Calculated properties

optB86b-vdW run on TlHClF (Ima2, No. 46) finished: ρ_calc = 5.21 g/cm3, ΔE vs. competing phases = 22 meV per atom
r2SCAN+rVV10 run on CaNiIn4 (Cmcm, No. 63) finished: ρ_calc = 7.02 g/cm3, ΔE vs. competing phases = 13 meV per atom, cohesive energy Ec = 3.34 eV per atom, density of states at the Fermi level = 0.33 per eV per atom
r2SCAN+rVV10 run on Sr2CaRh (Cmcm, No. 63) finished: ρ_calc = 3.84 g/cm3, ΔE vs. competing phases = 36 meV per atom, cohesive energy Ec = 3.16 eV per atom, density of states at the Fermi level = 0.62 per eV per atom
r2SCAN run on La3PbO (Pm-3m, No. 221) finished: ρ_calc = 8.10 g/cm3, ΔE vs. competing phases = 13 meV per atom, cohesive energy Ec = 5.11 eV per atom, density of states at the Fermi level = 0.92 per eV per atom
r2SCAN+U run on NiAsO3 (R3, No. 146) finished: ρ_calc = 5.83 g/cm3, ΔE vs. competing phases = 238 meV per atom
r2SCAN+U run on BaV8O16 (P-1) finished: ρ_calc = 4.57 g/cm3, ΔE vs. competing phases = 5 meV per atom
r2SCAN run on LaAuO2 (R-3m, No. 166) finished: ρ_calc = 7.88 g/cm3, ΔE vs. competing phases = 62 meV per atom, cohesive energy Ec = 5.63 eV per atom
r2SCAN run on SnV2O6 (P-31m, No. 162) finished: ρ_calc = 5.62 g/cm3, ΔE vs. competing phases = 52 meV per atom, cohesive energy Ec = 5.62 eV per atom